| Formula | Symmetry | Theory | Remark | Formation enthalpy [eV per atom] |
|---|---|---|---|---|
| Ba3Bi2 | P-3m1, #164 | LDA | - | -1.0 |
| Ge2O7Y2 | C2/m, #12 | r2SCAN | - | -2.9 |
| BaP2SrZn | Cmc2_1, #36 | PET-MAD-S 1.6 (machine-learned potential) | - | -1.1 |
| CdSc6SiZn4 | Cmmm, #65 | HSE06 | - | -0.4 |
| MgCd2ZnTeS3 | Cm | PBEsol | - | -0.7 |
| Ge6Y5 | Cmmm, #65 | r2SCAN | - | -0.9 |
| BaS2Se2Sr5Te2 | Pm, #6 | PBEsol | - | -1.9 |
| CoMo4NiW4 | P1, #1 | BEEF-vdW | doubtful: it includes the strain energy of another functional's geometry | 0.2 |
| InSe3 | P1, #1 | optB88-vdW | doubtful: it includes the strain energy of another functional's geometry | -0.2 |
| Cd2GaNO2 | Cmc2_1, #36 | r2SCAN | - | -1.0 |
| Ag4AlGaY6 | I4/mmm, #139 | HSE06 | doubtful: it includes the strain energy of another functional's geometry | -0.4 |
| Al4LaY5 | P4/mmm, #123 | PBEsol | - | -0.3 |
| Co7Rh2Ru3 | P3m1, #156 | PBEsol | - | 0.1 |
| Sc5SiS4 | I4/m | HSE06 | doubtful: it includes the strain energy of another functional's geometry | -1.8 |
| stannite Ag2CdGeSe4 | I-42m, #121 | HSE06 | - | -0.4 |
| Ga3Ni2RhZr3 | P-62m, #189 | MACE-MPA-0 (machine-learned potential) | - | -0.7 |
| AlAu4 | Cmmm, #65 | PBEsol | - | -0.2 |
| BaCuScTe3 | P2_1/m, #11 | mBEEF | doubtful: it includes the strain energy of another functional's geometry | -1.3 |
| Ge6MgRh4 | I-42m, #121 | optPBE-vdW | doubtful: it includes the strain energy of another functional's geometry | -0.4 |
| MoS4Ta | Pmma, #51 | HSE06+D3(BJ) | doubtful: it includes the strain energy of another functional's geometry | -1.1 |
| TlHfS2F | P21/m | SevenNet-l3i5 (machine-learned potential) | - | -1.8 |
| Ag4SbAs3Se4 | Pm | LDA | doubtful: it includes the strain energy of another functional's geometry | 0.1 |
| AsSbSr2Zn | Cmc2_1, #36 | r2SCAN | - | -1.1 |
| InSr2Zn6 | P-3m1, #164 | LDA | doubtful: it includes the strain energy of another functional's geometry | -0.2 |